Crystal, Space group, Method, Remark, ΔEf [eV atom⁻¹]
Cs2Li2TiTe4, C222, HSE06, doubtful: it includes the strain energy of another functional's geometry, -1.2
ZrCuAg, I4mm, AM05, -, -0.1
Al4N2PAs, P3m1, WC, doubtful: it includes the strain energy of another functional's geometry, -0.6
ordered Cd0.8Hg0.2Te, R3m, BEEF-vdW, -, -0.4
ordered CaTe0.25Se0.75, R-3m, AM05, doubtful: it includes the strain energy of another functional's geometry, -1.9
KLiO, F-43m, MACE-MPA-0+D3(BJ) (machine-learned potential), -, -1.2
Zr2GaSb3, P-4m2, r2SCAN-L, -, -0.6
NaTlCdTe2, C2/m, rev-vdW-DF2, doubtful: it includes the strain energy of another functional's geometry, -0.5
Ag2ZnSiO4, I-42m, BLYP, -, -1.5
Sc4TiN4, I4/m, OFR2, doubtful: it includes the strain energy of another functional's geometry, -1.9
Cd2Zn2S3Te, R3m, SOGGA, -, -0.5
Pb7SnTe8, Fm-3m, HSE06, -, -0.4
TaCo2B4, Immm, RPA@r2SCAN, -, -0.5
YInGaAlSb4, Pm, r2SCAN+D3(BJ), -, -0.3
La2TaNb3Ru4, C222, optB86b-vdW, doubtful: it includes the strain energy of another functional's geometry, -0.2
Y2ZrRh3, P-3m1, N12, -, -0.8
MgLa2GeO6, C2/m, PBEsol, -, -2.9
SrPtO3, Cmcm, optB88-vdW, -, -1.9
YZn2AlSi, Imm2, r2SCAN-L, -, -0.4
CuZn2GaTe4, I-42m, HSE06, doubtful: it includes the strain energy of another functional's geometry, -0.5
ordered InP0.25As0.75, P3m1, r2SCAN, -, -0.4
GaAl3PAs3, R3m, TPSS, doubtful: it includes the strain energy of another functional's geometry, -0.5
Cu2In2STe2Se, P1, SCAN, doubtful: it includes the strain energy of another functional's geometry, -0.4
BaCa2LaCu, P4/mmm, r2SCAN, -, 0.0